Simulation summary

RuSiSe [#31] was studied in HSE06, where its calculated band-gap energy equals 1.11 eV.